When N_O near the interface of an a-SiO2 layer on a-InGaZnO4 (model #2) (1.5 Å into the amorphous InGaZnO4 from interface 1) is calculated with HSE06 (remark: one site in one model; the defect moves or rebonds away from this site; includes a wider rearrangement of the stack; a lower state of another sort isn't counted; an unsure charge correction; this method missed its lab check), the transition level above valence band of amorphous InGaZnO4 (+5/+4) is 1.48 eV. When a V_O–Al complex (2 Al in place of 2 Hf adjacent to the vacancy) near the HfO2/InGaZnO4 interface (both amorphous) (0.0 Å into the amorphous HfO2 from interface 1) is calculated with HSE06 (remark: one site in one model; a metastable level; the defect moves or rebonds away from this site; involves a charge at which the stack's own anions bond to each other; an unsure charge correction; this method missed its lab check), the transition level above valence band of amorphous InGaZnO4 (+2/+1) is 1.56 eV.